Calculated properties

Task: estimate the HSE06 hybrid DFT result for the (010) surface plane of CoZr4 (#72) (6.3-Å-thick slab).
Answer: theoretical band gap 0.00 eV

Q: What does DFT-LDA give for tetragonal IrV?
A: The theoretical band gap is 0.00 eV.

Task: estimate the HSE06 hybrid DFT result for Ca2MgSTe2 (#71).
Answer: theoretical band gap 2.78 eV

Task: estimate the TASK result for As4Pd4Zr3 (#121).
Answer: theoretical band gap 0.69 eV

Task: estimate the EV93 result for the (010) surface of Cr5Fe3 (Cmmm) (7.9 Å film) (remark: doubtful).
Answer: theoretical band gap 0.00 eV

Task: estimate the HSE06 hybrid DFT result for DyPtGa (Pnma).
Answer: theoretical band gap 0.00 eV

Task: estimate the r2SCAN meta-GGA result for a (100)-oriented slab of NiO2Rb3 (approx. thickness 9 Å, Cs instead of the outermost Rb) (remark: doubtful: so small a gap may close between the k-points).
Answer: theoretical band gap 0.02 eV

Task: estimate the HSE06 hybrid DFT result for the (100) surface plane of PtRhW (#44) (5.5-Å-thick slab).
Answer: theoretical band gap 0.00 eV

Q: What does r2SCAN meta-GGA give for the (001) surface of V (Pm-3n) (4.1 Å film)?
A: The theoretical band gap is 0.00 eV.
In experiments on bulk V (Im-3m), the band gap is 0 eV (a metal, no gap).

Q: What does DFT (PBEsol) give for the (100) surface plane of As2Ga4NP (#121) (5.3-Å-thick slab)?
A: The theoretical band gap is 0.31 eV.

Task: estimate the HSE06 hybrid DFT result for the (010) surface plane of CuSi4Ti4 (#12) (7.2-Å-thick slab).
Answer: theoretical band gap 0.00 eV

Task: estimate the HSE06 hybrid DFT result for YP5 (P21/m).
Answer: theoretical band gap 0.70 eV

Q: What does HSE06 hybrid DFT give for a (110)-oriented slab of As2Cs2In2S (≈12-Å-thick layer with the outermost Cs substituted by Tl, indices in the ordered crystal's lattice basis)?
A: The theoretical band gap is 1.98 eV.

Task: estimate the HSE06 hybrid DFT result for C2Cr3Mo3N10W6 (#8).
Answer: theoretical band gap 0.00 eV

Q: What does r2SCAN+rVV10 give for PdNiAuIn2 (P3m1)?
A: The theoretical band gap is 0.00 eV.

Q: What does r2SCAN meta-GGA give for Li2Ba2SbBi (P-6m2)?
A: The theoretical band gap is 1.03 eV.